Computed values

Q: What does DFT-r2SCAN give for ScBO in P-3m1?
A: The volume is 12 Å³ per atom.

Q: What does r2SCAN+rVV10 give for CdCa4Li10Si5S20 in I222?
A: The volume is 19 Å³ per atom.

Q: What does DFT-r2SCAN give for SnCaBa2Te4 in P2/m?
A: The volume is 38 Å³ per atom.

Q: What does r2SCAN+U give for spinel Co2MgO4?
A: The volume is 9 Å³ per atom.